DFT results

formula	case	theory	remark	ΔE_seg for the lowest-energy segregation site, bulk Al interstitial reference (negative = attractive) [eV]
O at the coincidence interface of Al(111) with Ti-terminated TiN(111)	one solute atom per 0.90 nm², matched at 13:12 surface cells, rotated by 16.1°, TiN strained by -1.7% and -1.7%	RPBE	not checked against measurements; an idealized interface, with no sites tried inside the TiN	-0.42